| formula | space group | experiment | theory | calculated energy gap [eV] |
|---|---|---|---|---|
| wurtzite cadmium selenide | P6_3mc | band gap = 1.74 eV (α, 298 K) | HSE06 | 1.58 |
| Zn8Mg15GeSe16S8 | P1 | - | r²SCANh | 2.46 |